First-principles data

triclinic Ba6F34Mg11 (space group P-1, no. 2)
functional: r2SCAN shifted to the HSE06 gap
long-wavelength refractive index: 1.46
high-frequency relative permittivity: 2.13
refractive index at a wavelength of 589 nm: 1.47
long-wavelength birefringence: 0.007
birefringence at 589 nm: 0.008
Abbe number (ν_d): 110

β-Hg2MoO4 (space group P21/c)
functional: r2SCAN+rVV10 shifted to the HSE06 gap
long-wavelength refractive index: 2.31
high-frequency relative permittivity: 5.35
refractive index at a wavelength of 589 nm: 2.47
long-wavelength birefringence: 0.206
birefringence at 589 nm: 0.280
direct absorption onset at α = 1 μm⁻¹: 2.75 eV

CsNa2Cu3As2 (space group R-3m)
functional: r2SCAN shifted to the HSE06 gap
long-wavelength refractive index: 2.99
high-frequency relative permittivity: 8.91
refractive index at a wavelength of 589 nm: 4.36
long-wavelength birefringence: 0.386
birefringence at 589 nm: 1.644
direct absorption onset at α = 1 μm⁻¹: 1.12 eV

monoclinic BaSe4ThTl2 (space group P2/m, no. 10)
functional: r2SCAN+rVV10 shifted to the HSE06 gap
long-wavelength refractive index: 2.65
high-frequency relative permittivity: 7.02
refractive index at a wavelength of 589 nm: 2.94
long-wavelength birefringence: 0.107
birefringence at 589 nm: 0.187
direct absorption onset at α = 1 μm⁻¹: 2.40 eV

monoclinic CsK3Sn2Zn2 (space group Pm, no. 6)
functional: r2SCAN shifted to the HSE06 gap
long-wavelength refractive index: 3.11
high-frequency relative permittivity: 9.66
refractive index at a wavelength of 589 nm: 4.05
long-wavelength birefringence: 0.643
birefringence at 589 nm: 1.528
direct absorption onset at α = 1 μm⁻¹: 0.90 eV

C7H3CdNO4 (space group P21/c)
functional: r2SCAN+rVV10 shifted to the HSE06 gap
long-wavelength refractive index: 1.82
high-frequency relative permittivity: 3.31
refractive index at a wavelength of 589 nm: 1.86
long-wavelength birefringence: 0.280
birefringence at 589 nm: 0.310
Abbe number (ν_d): 26

trigonal Cl6NaRbTe (space group P312, no. 149)
functional: r2SCAN shifted to the HSE06 gap + spin-orbit coupling
long-wavelength refractive index: 1.87
high-frequency relative permittivity: 3.51
refractive index at a wavelength of 589 nm: 1.97
long-wavelength birefringence: 0.003
birefringence at 589 nm: 0.007
Abbe number (ν_d): 11

triclinic Br2PdSe6 (space group P-1, no. 2)
functional: r2SCAN+rVV10 shifted to the HSE06 gap
long-wavelength refractive index: 2.80
high-frequency relative permittivity: 7.82
refractive index at a wavelength of 589 nm: 3.34
long-wavelength birefringence: 0.620
birefringence at 589 nm: 0.986
direct absorption onset at α = 1 μm⁻¹: 2.00 eV

cubic Cd3HgTe4 (space group P-43m, no. 215)
functional: r2SCAN shifted to the HSE06 gap + spin-orbit coupling
long-wavelength refractive index: 2.89
high-frequency relative permittivity: 8.35
refractive index at a wavelength of 589 nm: 3.30
direct absorption onset at α = 1 μm⁻¹: 0.94 eV
calculated absorption edge offset above E_g: 0.08 eV
direct absorption onset at α = 10 μm⁻¹: 2.16 eV

rhombohedral F6NiTc (space group R-3, no. 148)
functional: r2SCAN+U shifted to the HSE06 gap
long-wavelength refractive index: 1.64
high-frequency relative permittivity: 2.69
refractive index at a wavelength of 589 nm: 1.66
long-wavelength birefringence: 0.013
birefringence at 589 nm: 0.015
Abbe number (ν_d): 43

tetragonal Cl8CsIn2Rb (space group I-4, no. 82)
functional: r2SCAN+rVV10 shifted to the HSE06 gap
long-wavelength refractive index: 1.65
high-frequency relative permittivity: 2.73
refractive index at a wavelength of 589 nm: 1.68
long-wavelength birefringence: 0.008
birefringence at 589 nm: 0.008
Abbe number (ν_d): 39

orthorhombic O4SnTe (space group Pnc2, no. 30)
functional: r2SCAN shifted to the HSE06 gap
long-wavelength refractive index: 2.23
high-frequency relative permittivity: 4.97
refractive index at a wavelength of 589 nm: 2.32
long-wavelength birefringence: 0.173
birefringence at 589 nm: 0.211
Abbe number (ν_d): 17

Na3Sr2US6 (space group C2/m)
functional: r2SCAN+rVV10 shifted to the HSE06 gap
long-wavelength refractive index: 2.12
high-frequency relative permittivity: 4.50
refractive index at a wavelength of 589 nm: 2.22
long-wavelength birefringence: 0.055
birefringence at 589 nm: 0.064
Abbe number (ν_d): 15

KLi2CeBr6 (space group R3)
functional: r2SCAN+U shifted to the HSE06 gap
long-wavelength refractive index: 1.67
high-frequency relative permittivity: 2.80
refractive index at a wavelength of 589 nm: 1.69
long-wavelength birefringence: 0.008
birefringence at 589 nm: 0.009
Abbe number (ν_d): 50

trigonal In4O9Sc2 (space group P-3c1, no. 165)
functional: r2SCAN shifted to the HSE06 gap
long-wavelength refractive index: 2.00
high-frequency relative permittivity: 3.98
refractive index at a wavelength of 589 nm: 2.04
long-wavelength birefringence: 0.053
birefringence at 589 nm: 0.057
Abbe number (ν_d): 32

monoclinic C7H7Cl2N (space group P21/c, no. 14)
functional: r2SCAN+rVV10 shifted to the HSE06 gap
long-wavelength refractive index: 1.76
high-frequency relative permittivity: 3.11
refractive index at a wavelength of 589 nm: 1.80
long-wavelength birefringence: 0.202
birefringence at 589 nm: 0.230
Abbe number (ν_d): 30